Compound  System  Theory  Remark  Activation barrier relative to the adsorbed reactant [eV]
the reaction CH2C(O)CHC(CH2)O* → CH2C(CH)O* + CH2CO* on Ni(111)  -  rev-vdW-DF2  this method missed its lab check  1.13
reaction Ti(CH3NCH2)(N(CH3)2)2(Cp)* → Ti(N(CH3)2)2(Cp)* + CH3NCH2* on N/Ti-terminated TiN(100)  -  optB88-vdW//rev-vdW-DF2  the same calculation in rev-vdW-DF2 missed its lab check  1.53
loss of one O atom from adsorbed CH3CCHC(CH3)O to the Co/Si-terminated CoSi(100) surface, leaving CH3CCHCCH3* and O*  -  r2SCAN+rVV10//rev-vdW-DF2  the same calculation in rev-vdW-DF2 missed its lab check; the energy of spin polarization is rev-vdW-DF2's; the slab's lower magnetic state isn't used  0.60
the reaction H2* → 2 H* on Mo(110) precovered with 1.1 PhEt per nm²  1.75 nm² cell, PhEt: ethylbenzene  r2SCAN+rVV10//rev-vdW-DF2  the same calculation in rev-vdW-DF2 missed its lab check on clean surfaces' barriers; it may split as it lands  0.03
the reaction SiFI* → SiI* + F* on Si-terminated tetragonal WSi2(112)  -  rev-vdW-DF2  this method missed its lab check  0.72
the reaction W(CH3)2(CH)* → W(CH3)2* + CH* on W(110)  -  rev-vdW-DF2  this method missed its lab check; the saddle has no imaginary mode on a rigid slab; the barrier may be too low, as DFT didn't follow the whole path  0.42
dissociation step *CH3NC(C)O → *CH3NCO + *C on the (10-11) facet of Ru  -  rev-vdW-DF2  this method missed its lab check  0.61
AlH(CH3)2* dissociation to AlH(CH3)* and CH3* on the Al-terminated RuAl(100) surface at a precoverage of 22.3 Ru nm⁻²  surface cell area 1.07 nm²  RPBE//rev-vdW-DF2  a bond is so stretched that an adsorbate may be little more than its pieces; the program warned about an electronic state; an adsorbed state may be short-lived; it may split as it lands; the barrier may be far too high, as the path may not begin at the reactant's lowest pose; the layer is metastable; further bonds break past the saddle  0.39